Calculations on a neutral Mo-on-Ta antisite (next to 2 Mo and 6 W) in Ta3W2Mo (Cmmm) (36-atom cell) with GGA-PBEsol yield a density of states within about 0.4 eV of the Fermi level of 0.662 states/eV per atom.

With LDA (VWN), we obtain for Cd3 S2 Se1 Te3 Zn3 (#8) a theoretical band gap of 0.4 eV.

Calculations on Pd4 Ti1 V1 (#12) with HISS yield a theoretical band gap of 0.0 eV.

With HSE, we obtain for a bromine dopant on a boron site in tetragonal Cr2B (1 out of 8) a density of states within about 0.4 eV of the Fermi level of 0.455 states/eV per atom.

With HISS, we obtain for In1 O4 Ta1(100) surface (#65) (6.8 Å thin film) a theoretical smallest direct gap of 3.705 eV.

Calculations on an aluminum dopant on a tin site (next to 6 S) in S3 Se1 Sn2 (#156) (1 out of 8) with rev-vdW-DF2 yield a substitution energy of -0.7 eV.

Calculations on a (110) film of Mn2Fe3Co2 (about 11 Å thick (on the ordered crystal's own axes)) with EV93 yield a density of states within about 0.2 eV of the Fermi level of 1.164 states/eV per atom, a spin polarisation near the Fermi level of 5.65 % and a largest spin moment on one atom of 2.608 μB.

With GGA-PBEsol, we obtain for a chromium dopant on a titanium site in Au4 Ti1 (#12) (1 out of 6) a substitution energy of 1.8 eV.

Calculations on Ba3 Mo1 O6(010) surface (#12) (12.1 Å thin film) with HSE (remark: doubtful: the cells may differ in a second way, such as a distortion that only some of them made, so their differences needn't come from the stated change) yield an electron affinity of 1.6 eV.

Calculations on a germanium dopant on a sulfur site (2-fold site) in stibnite (Sb2S3) (1 out of 24) with r2SCAN+rVV10 yield a lattice constant a of 11.52 Å, a lattice constant b of 3.857 Å, a lattice constant c of 11.31 Å, a mean distance from the doped site to its 2 nearest neighbours of 2.536 Å and a change in volume per atom of 1.738 %.

With r²SCAN, we obtain for TiMo3Ge8 (Pm) a density of states within about 0.4 eV of the Fermi level of 0.383 states/eV per atom and an energy of mixing from TiGe2 and MoGe2 in the Pnma structure of 31.68 meV/atom.

Calculations on a zirconium dopant on a hafnium site (next to 6 N) in C1 Hf2 N3 Nb2 (#123) (1 out of 8) with r²SCAN (remark: doubtful) yield a substitution energy of -0.1 eV.

Calculations on Bi1 Sb1 Sn1 Zn1 (#160) with GGA-PBEsol yield a formation energy of 0.1 eV per atom.

With r²SCAN, we obtain for Ge1 Hf4 Sn1(101) surface (#124) (4.2 Å thin film) a mean distance to the nearest neighbour of 2.822 Å, a distance between the film's outermost nuclei of 2.864 Å and a shortest distance between two atoms of 2.722 Å.

Calculations on a calcium dopant on a lanthanum site in Cu2 La2 O5 (#55) (1 out of 8) with AM05 yield a density of states within about 0.4 eV of the Fermi level of 0.241 states/eV per atom.

Calculations on Ga5 P2 Sb3 (#160) with GGA-PBEsol yield a volume of 25 Å³ per atom.

Calculations on a palladium dopant on a platinum site (9-fold site) in Al1 Hf1 Pt1 (#190) (1 out of 12) with r²SCAN yield a lattice constant a of 7.101 Å, a lattice constant c of 7.153 Å, a mean distance from the doped site to its 9 nearest neighbours of 2.670 Å and a change in volume per atom of -0.089 %.

Calculations on Al3 Cu2 Ru1(101) surface (#123) (14.2 Å thin film) with HSE12s yield a work function of 4.4 eV.

With DFT-LDA, we obtain for a lead dopant on a niobium site (site 1 of 3) in C2 N5 Nb6 Ta1 (#187) (16.7% Pb-doped) a density of states within about 0.4 eV of the Fermi level of 0.391 states/eV per atom.

With MACE-MPA-0 (machine-learned potential), we obtain for Ni1 Pd2 Si4 (#12) a shear modulus (Hill average) of 39.73 GPa, a Young's modulus (Hill average) of 108.3 GPa, a highest zone-centre vibration of the computed cell of 395.6 cm⁻¹, an energy of mixing from Pd3Si4 and Ni3Si4 in the C2/m structure of 6.061 meV/atom, a Poisson's ratio (Hill average) of 0.363 and a longitudinal speed of sound in a polycrystal of 5.481 km/s.

With GGA-PBEsol, we obtain for Ba5 Bi2 O2 (#12) a theoretical smallest direct gap of 0.955 eV.

Calculations on B1 Rh1(10-10) surface (#194) (8.7 Å thin film) with r²SCAN yield a mean distance to the nearest neighbour of 2.086 Å, a distance between the film's outermost nuclei of 7.583 Å and a shortest distance between two atoms of 1.959 Å.

Calculations on a sheet of MgMn2O8 (P-3m1) (1 layer) with HSE06+D3 yield an ionization potential of 9.4 eV.

With HSE, we obtain for a neutral Zn vacancy (site 2 of 3) in Ir6Zn5Ge (Cmmm) (36-atom cell, from the pure elements) (remark: doubtful: it includes the strain energy of another functional's geometry) a formation energy of 3.5 eV.